Simulation summary

Calculations on the removal of one surface atom as InI3(g) on InP(110) surface carrying 5.4 adsorbed iodine atoms per nm², with no adsorbates beforehand (in-plane supercell area: 1.47 nm2) with r2SCAN+rVV10 (remark: not checked against measurements; a rebuilt layer, which a real surface needn't reach; an upper bound) yield an energy required for removal at the least strongly held site found, any ligands being taken from the surface of 3.46 eV.